Calculated properties

[r2SCAN] Ag₂MgSnTe₄ (No. 82): lowest Γ-point phonon frequency excluding acoustic modes (imaginary reported as negative) = 27.98 cm⁻¹, mean κ_lat (T = 300 K) = 1.428 W/m-K, κ_L (⊥ c, 300 K) = 1.426 W/m-K, c-axis lattice thermal conductivity at 300 K = 1.432 W/m-K, average lattice thermal conductivity of the isotopically pure crystal at 300 K = 1.434 W/m-K
[mBEEF] SnSrTe₂ (No. 166): hole eff. mass (directional harmonic avg.) = 0.371 m_e
[PBEsol] Ga5P3AsSb (R3m): cell volume per atom = 22.2 Å^3/atom
[r2SCAN+rVV10] Ba₄O₁₂PbZr₃ (No. 229): calculated direct gap E_g,dir = 2.969 eV
[r2SCAN] ordered MgS₀.₂Te₀.₈ (No. 82): formation energy per atom = -1.16 eV per atom
[SevenNet-l3i5 (machine-learned potential)] LuYZr (No. 156): cell volume per atom = 27.9 Å^3/atom
[HISS+SOC] YHf2Rh3 (P4/mmm): density of states within about 0.2 eV of the Fermi energy = 0.352 states/eV per atom
[GAM] Al₂NiPt (No. 123), uniaxial ε_[001] = +1.6%, ε_⊥ = 0: density of states within about 0.2 eV of the Fermi energy = 0.414 states/eV per atom, avg. Fermi velocity v_F = 6.827 10⁵ m/s, strain energy = 1.878 meV per atom, axial stress under uniaxial loading (tensile positive) = 2.922 GPa
[MACE-MPA-0 (machine-learned potential)] Al₂Cd₂O₅ (No. 160): cell volume per atom = 12.1 Å^3/atom
[HSE03] CHfV (No. 31): density of states within about 0.2 eV of the Fermi energy = 0.574 states/eV per atom
[HSE06] Ca4N2HI (R-3m): elastic Debye temperature θ_D = 406.4 K
[PBEsol] Ga₇P₅Sb₂ (No. 160): cell volume per atom = 22.4 Å^3/atom